Calculated properties

## bare (0001) face of ruthenium, reaction HfCp(NMe2)3 → C11H22HfN3* + H* (by C-H scission; HfCp(NMe2)3 = (cyclopentadienyl)tris(dimethylamido)hafnium) at a full inhibitor layer of octylphosphonic acid (bound by OctPO3H2 → PC8H18O3* + ½ H2; 5.7 per nm²), less one molecule per cell,, 1.57 nm² surface unit cell, gas-phase pressure of 10 Pa
transition-state theory on rev-vdW-DF2//r²SCAN+rVV10 results
remark: not checked against measurements; from a constrained structure, not a true saddle; the inhibitors move aside, over an unknown barrier; the reference layer relaxed to a lower form; with estimated vibrations
log10 of the forward rate constant from the adsorbed state (s⁻¹) at 250 °C: -60.5